Simulation summary

When A15 AuNb$_{3}$ is calculated with r2SCAN+rVV10, the theoretical bandgap energy is 0.00 eV. Experimentally, it has a band gap of 0 eV (A15, a metal, no gap).
We ran RPBE on Al$_{2}$NiRh (P4/mmm, #123) (at a pressure of 1.5 GPa) and found that its theoretical bandgap energy is 0.00 eV.
We ran HSE06+SOC on ScInN2 (R-3m) (+3% biaxial strain in the (11-20) plane, other dimensions held) and found that its theoretical bandgap energy is 2.72 eV.
We ran DFT-LDA on Sn$_{3}$Hf$_{3}$N$_{8}$ (R$\bar{3}$m, #166) (remark: doubtful: the gap is so narrow that the bands may be crossed or inverted) and found that its theoretical bandgap energy is 0.06 eV.
When ordered AuBr$_{0.5}$I$_{0.5}$ (Amm2, #38) (fixed Au$_{2}$ClI cell) is calculated with HSE06+SOC, the theoretical bandgap energy is 0.00 eV.
We ran HSE06@PBE on zirconium tetrafluoride (ZrF$_{4}$) (Ccce, #68) (at a pressure of 6 GPa) and found that its theoretical bandgap energy is 8.38 eV.
We ran GGA-PBE on ordered PbZr$_{0.5}$Ti$_{0.5}$O$_{3}$ (Pmm2, #25) and found that its theoretical bandgap energy is 2.35 eV.
When AlNb$_{4}$C$_{3}$ MAX phase (+1.5% [1$\bar{1}$00] uniaxial strain) is calculated with r²SCAN, the theoretical bandgap energy is 0.00 eV. In the lab, unstrained AlNb4C3 (Ti4AlN3 type, P63/mmc) shows a band gap of 0 eV (metallic, no gap).